First-principles data

HSE run on HfTaVC₂ (112̄0) (space group #160), 6.2 Å thin film (remark: doubtful: it includes the strain energy of another functional's geometry) finished: E_surf = 3.25 J/m^2
GGA-PBEsol run on Sc2SbSe (space group Pnma), (001) surface, 13.4 Å film finished: E_surf = 1.39 J/m^2
AM05 run on TlTaSe₃ (0 0 1) (space group #62), 14.7 Å thin film (remark: doubtful: it includes the strain energy of another functional's geometry) finished: E_surf = 0.08 J/m^2
PET-OMat-S (machine-learned potential) run on CrGe₂ (0 0 1) (space group #62), 16.3 Å thin film finished: E_surf = 1.63 J/m^2